Simulation summary

- C2/m Al2O3(100) on Im-3m Ta(110): r2SCAN+rVV10 (remark: this method missed its lab check) bulk static dielectric constant of the film material along the film normal 8.03, ion-clamped dielectric constant of the film's bulk crystal perpendicular to the film plane 3.01
- titanium carbide (100) covered by hafnium silicate (110): r2SCAN+rVV10 (remark: this method missed its lab check) bulk static dielectric constant of the film material along the film normal 11.4, ion-clamped dielectric constant of the film's bulk crystal perpendicular to the film plane 3.66
- P63/mmc BN(0001) on P63/mmc Co(0001): r2SCAN+rVV10 (remark: this method missed its lab check) bulk static dielectric constant of the film material along the film normal 3.34, ion-clamped dielectric constant of the film's bulk crystal perpendicular to the film plane 2.77
- P41212 SiO2(001) on Fm-3m TaN(100): r2SCAN+rVV10 (remark: this method missed its lab check) bulk static dielectric constant of the film material along the film normal 3.85, ion-clamped dielectric constant of the film's bulk crystal perpendicular to the film plane 2.24
- Pnma LaLuO3(100) on P-6m2 WN(10-12): r2SCAN+rVV10 (remark: this method missed its lab check) bulk static dielectric constant of the film material along the film normal 25.0, ion-clamped dielectric constant of the film's bulk crystal perpendicular to the film plane 4.44
- Pnma YScO3(001) on Pnma SrRuO3(100): r2SCAN+rVV10 (remark: this method missed its lab check) bulk static dielectric constant of the film material along the film normal 23.9, ion-clamped dielectric constant of the film's bulk crystal perpendicular to the film plane 4.44
- FeCo(110) covered by lanthanum lutetium oxide (100): r2SCAN+rVV10 (remark: this method missed its lab check) bulk static dielectric constant of the film material along the film normal 25.0, ion-clamped dielectric constant of the film's bulk crystal perpendicular to the film plane 4.44
- Pnma YF3(010) on P42/mnm RuO2(100): r2SCAN+rVV10 (remark: this method missed its lab check) bulk static dielectric constant of the film material along the film normal 8.93, ion-clamped dielectric constant of the film's bulk crystal perpendicular to the film plane 2.59